{"formula": "vitreous GeS₂", "case": "one H2O molecule, at the saddle point of the hop through one cell's limiting aperture, centered 2.58 Å from the closest atom of the undeformed glass, nearest contact H–S 2.44 Å", "xc": "r²SCAN+rVV10", "remark": "a learned potential made the glass; what the saddle joins is unconfirmed; the barrier is only a lower bound for its path; one of the path's saddles is unconfirmed, so the barrier may be too low; a lower path may be missing", "total Bader charge of the molecule [e]": -0.04, "r_max (longest bond in the molecule) [Å]": 0.972, "maximum atomic displacement of the glass [Å]": 0.70, "host strain energy [eV]": 0.43}
{"formula": "vitreous SnO₂", "case": "one triplet O2 molecule, at the saddle point of the hop through one cell's limiting aperture, centered 1.37 Å from the closest atom of the undeformed glass, nearest contact O–Sn 2.18 Å", "xc": "r²SCAN+rVV10", "remark": "a learned potential made the glass; bonds of the glass change; the search can miss sites where the gas takes an electron or reacts; what the saddle joins is unconfirmed; the barrier is only a lower bound for its path; the gas is partly an ion, which semilocal DFT favours; some of the gas's spin passes to the glass; a lower path may be missing", "total Bader charge of the molecule [e]": -0.87, "fraction of the free-molecule spin retained on the molecule": 0.43, "bond distance within the molecule [Å]": 1.343, "maximum atomic displacement of the glass [Å]": 2.07, "host strain energy [eV]": 5.58, "residual E_strain (gas removed) [eV]": 0.10}
{"formula": "amorphous Ga2O3", "case": "one triplet O2 molecule, at one cell's lowest site, centred 0.79 Å from the nearest atom of the undisturbed glass, closest contact O to O 2.45 Å, at rest", "xc": "r²SCAN+rVV10", "remark": "a learned potential made the glass; bonds of the glass change; the search can miss sites where the gas takes an electron or reacts", "total Bader charge of the molecule [e]": -0.12, "fraction of the free-molecule spin retained on the molecule": 0.95, "bond distance within the molecule [Å]": 1.228, "maximum atomic displacement of the glass [Å]": 1.82, "host strain energy [eV]": 0.26}
{"formula": "amorphous TiSi2O6", "case": "one NO molecule, at one cell's bottleneck, in a ring of 3 Ti, 3 Si and 6 O atoms, centred 2.16 Å from the nearest atom of the undisturbed glass, closest contact N to O 2.32 Å, at the transition state", "xc": "r²SCAN+rVV10", "remark": "a learned potential made the glass; the search can miss sites where the gas takes an electron or reacts", "total Bader charge of the molecule [e]": -0.06, "fraction of the free-molecule spin retained on the molecule": 0.91, "bond distance within the molecule [Å]": 1.165, "maximum atomic displacement of the glass [Å]": 0.43, "host strain energy [eV]": 0.44}
{"formula": "vitreous As₂Se₃", "case": "one HF molecule, lowest-energy interstitial site of one cell, centre 3.04 Å from the nearest pristine host atom, shortest contact with the host H···Se 2.23 Å, static configuration", "xc": "r²SCAN+rVV10", "remark": "a learned potential made the glass", "total Bader charge of the molecule [e]": -0.10, "bond distance within the molecule [Å]": 0.962, "maximum atomic displacement of the glass [Å]": 0.15, "host strain energy [eV]": 0.03}
{"formula": "vitreous CaMgSi₂O₆", "case": "one triplet O2 molecule, at one cell's bottleneck, in a ring of 2 Ca, 1 Mg, 3 Si and 6 O atoms, centred 1.74 Å from the nearest atom of the undisturbed glass, closest contact O to O 2.30 Å, at the transition state", "xc": "r²SCAN+rVV10", "remark": "a learned potential made the glass; bonds of the glass change; the search can miss sites where the gas takes an electron or reacts; a lower path may be missing", "total Bader charge of the molecule [e]": -0.24, "fraction of the free-molecule spin retained on the molecule": 0.88, "bond distance within the molecule [Å]": 1.244, "maximum atomic displacement of the glass [Å]": 1.33, "host strain energy [eV]": 2.02}
{"formula": "vitreous GeO₂", "case": "one H2 molecule, at one cell's bottleneck, in a ring of 9 Ge and 9 O atoms, centred 2 Å from the nearest atom of the undisturbed glass, closest contact H to O 2.09 Å, at the transition state", "xc": "r²SCAN+rVV10", "remark": "a learned potential made the glass", "total Bader charge of the molecule [e]": 0.01, "bond distance within the molecule [Å]": 0.746, "maximum atomic displacement of the glass [Å]": 0.43, "host strain energy [eV]": 0.24}
{"formula": "vitreous Zr₂Al₂O₇", "case": "one N2 molecule, lowest-energy interstitial site of one cell, centre 2.17 Å from the nearest pristine host atom, shortest contact with the host N···Zr 2.47 Å, static configuration", "xc": "r²SCAN+rVV10", "remark": "a learned potential made the glass; bonds of the glass change; for the intact gas, which may also react with the glass", "total Bader charge of the molecule [e]": -0.12, "bond distance within the molecule [Å]": 1.117, "maximum atomic displacement of the glass [Å]": 1.32, "host strain energy [eV]": 0.68, "residual E_strain (gas removed) [eV]": 0.12}
{"formula": "vitreous Nb₂O₅", "case": "one H2O molecule, at the saddle point of the hop through one cell's limiting aperture, centered 1.68 Å from the closest atom of the undeformed glass, nearest contact H–O 1.69 Å", "xc": "r²SCAN+rVV10", "remark": "a learned potential made the glass; bonds of the glass change; for the intact gas, which may also react with the glass; what the saddle joins is unconfirmed; the barrier is only a lower bound for its path; one of the path's saddles is unconfirmed, so the barrier may be too low; a lower path may be missing", "total Bader charge of the molecule [e]": 0.04, "r_max (longest bond in the molecule) [Å]": 0.991, "maximum atomic displacement of the glass [Å]": 0.88, "host strain energy [eV]": 1.28, "residual E_strain (gas removed) [eV]": 0.14}
{"formula": "SiO₂ glass of ordinary density modelled by the bond-switching method", "case": "one NO molecule, at one cell's bottleneck, in a ring of 9 Si and 9 O atoms, centred 2.1 Å from the nearest atom of the undisturbed glass, closest contact N to O 2.42 Å, at the transition state", "xc": "r²SCAN+rVV10", "remark": "the glass is a bond-switching model; the search can miss sites where the gas takes an electron or reacts", "total Bader charge of the molecule [e]": -0.04, "fraction of the free-molecule spin retained on the molecule": 0.96, "bond distance within the molecule [Å]": 1.167, "maximum atomic displacement of the glass [Å]": 0.47, "host strain energy [eV]": 0.42}
{"formula": "BSG (Si₃₀B₈O₇₂, B:Si = 4:15)", "case": "one H2O molecule, lowest-energy interstitial site of one cell, centre 2.08 Å from the nearest pristine host atom, shortest contact with the host O···B 1.71 Å, static configuration", "xc": "r²SCAN+rVV10", "remark": "the glass is a bond-switching model", "total Bader charge of the molecule [e]": 0.03, "r_max (longest bond in the molecule) [Å]": 0.980, "maximum atomic displacement of the glass [Å]": 0.33, "host strain energy [eV]": 0.93}
{"formula": "hydrogenated amorphous SiC with 42 atomic percent hydrogen (simulated as Si₄₀C₄₄H₆₀)", "case": "one CH4 molecule, at one cell's bottleneck, in a ring of 9 Si and 9 C atoms, centred 1.29 Å from the nearest atom of the undisturbed glass, closest contact H to H 1.69 Å, at the transition state", "xc": "r²SCAN+rVV10", "remark": "the glass is a bond-switching model", "total Bader charge of the molecule [e]": -0.02, "r_max (longest bond in the molecule) [Å]": 1.090, "maximum atomic displacement of the glass [Å]": 1.49, "host strain energy [eV]": 1.27}
{"formula": "amorphous SiO2 with one OH group to six Si (modelled as Si36O75H6)", "case": "one NH3 molecule, at one cell's bottleneck, in a ring of 11 Si and 11 O atoms, centred 2.21 Å from the nearest atom of the undisturbed glass, closest contact H to O 2.02 Å, at the transition state", "xc": "r²SCAN+rVV10", "remark": "the glass is a bond-switching model; a lower path may be missing", "total Bader charge of the molecule [e]": 0.02, "r_max (longest bond in the molecule) [Å]": 1.019, "maximum atomic displacement of the glass [Å]": 1.28, "host strain energy [eV]": 0.52, "residual E_strain (gas removed) [eV]": 0.04}